Calculated properties

Sc₈InS₄ (space group I4/m) was studied in r²SCAN, for the best-conducting or the mean polarisation (remark: above a zero of ε1 at 0.41 eV that is too damped to count), where its energy of the lowest plasmon for the best-conducting or the mean polarisation equals 16.70 eV.
Within r²SCAN, for the best-conducting or the mean polarisation, Zr₅Ge₃ (space group P6₃/mcm) (remark: above a zero of ε1 at 1.20 eV that is too damped to count) is found to have an energy of the lowest plasmon for the best-conducting or the mean polarisation of 17.59 eV.
Within PBEsol, for the best-conducting or the mean polarisation, SrY₂O₂ (space group I4/mmm) (wavelength: 1550, thickness: 10) is found to have an energy of the lowest plasmon for the best-conducting or the mean polarisation of 2.40 eV.
TiMo5 (space group C2/m) was studied in r²SCAN+D4, for the best-conducting or the mean polarisation (remark: above a zero of ε1 at 2.05 eV that is too damped to count), where its energy of the lowest plasmon for the best-conducting or the mean polarisation equals 11.20 eV.
Pd₇Se₄ (space group P2₁2₁2) was studied in r²SCAN, for the best-conducting or the mean polarisation (remark: above a zero of ε1 at 0.53 eV that is too damped to count), where its energy of the lowest plasmon for the best-conducting or the mean polarisation equals 17.50 eV.
Within r²SCAN+rVV10, for the best-conducting or the mean polarisation, InTi3Se6 (space group P-3m1) (remark: above a zero of ε1 at 0.50 eV that is too damped to count) is found to have an energy of the lowest plasmon for the best-conducting or the mean polarisation of 7.00 eV.
Within r²SCAN+rVV10, for the best-conducting or the mean polarisation, Pa₂Os (space group I4/mcm) (remark: above a zero of ε1 at 1.85 eV that is too damped to count) is found to have an energy of the lowest plasmon for the best-conducting or the mean polarisation of 14.58 eV.
Within r²SCAN, for the best-conducting or the mean polarisation, ZrCu₂Si₂ (space group I4/mmm) (remark: above a zero of ε1 at 0.68 eV that is too damped to count) is found to have an energy of the lowest plasmon for the best-conducting or the mean polarisation of 17.94 eV.
ZrFe4Al (space group F-43m) was studied in r²SCAN, for the best-conducting or the mean polarisation (remark: above a zero of ε1 at 0.43 eV that is too damped to count), where its energy of the lowest plasmon for the best-conducting or the mean polarisation equals 18.27 eV.
Th₂SI₂ (space group R-3m) was studied in r²SCAN, for the best-conducting or the mean polarisation (remark: above a zero of ε1 at 2.14 eV that is too damped to count), where its energy of the lowest plasmon for the best-conducting or the mean polarisation equals 15.96 eV.
Within r²SCAN, for the best-conducting or the mean polarisation, La₆Ir₂O (space group P2₁/c) (remark: above a zero of ε1 at 2.25 eV that is too damped to count) is found to have an energy of the lowest plasmon for the best-conducting or the mean polarisation of 11.50 eV.
Ba₃GaO (space group Pm-3m) was studied in r²SCAN+rVV10, for the best-conducting or the mean polarisation (remark: above a zero of ε1 at 1.19 eV that is too damped to count), where its energy of the lowest plasmon for the best-conducting or the mean polarisation equals 6.24 eV.
La₃MgO (space group Pm-3m) was studied in r²SCAN+rVV10, for the best-conducting or the mean polarisation (remark: above a zero of ε1 at 1.44 eV that is too damped to count), where its energy of the lowest plasmon for the best-conducting or the mean polarisation equals 5.61 eV.
Within r²SCAN, for the best-conducting or the mean polarisation, ScAgIn₂ (space group P4/mmm) is found to have an energy of the lowest plasmon for the best-conducting or the mean polarisation of 11.80 eV.
Within r²SCAN, for the best-conducting or the mean polarisation, Ho₅NiPb₃ (space group P6₃/mcm) (remark: above a zero of ε1 at 0.90 eV that is too damped to count) is found to have an energy of the lowest plasmon for the best-conducting or the mean polarisation of 12.95 eV.
Within r²SCAN, for the best-conducting or the mean polarisation, TaAu₄ (space group I4/m) (remark: above a zero of ε1 at 0.87 eV that is too damped to count) is found to have an energy of the lowest plasmon for the best-conducting or the mean polarisation of 11.78 eV.